DFT-HSE06 gives AlSiS [#166] a magnetic moment per atom of 0.0 μB/atom.
DFT-HSE06 predicts that LuLi₃Br₆ [#5] has a calculated lowest direct bandgap of 5.85 eV.
r2SCAN+U+rVV10 gives BaCoTeO6 [P312] a bulk modulus B0 of 108 GPa.
DFT-r2SCAN gives Ni₄Ti₃P₄ [#71] a magnetic moment per atom of 0.0 μB/atom.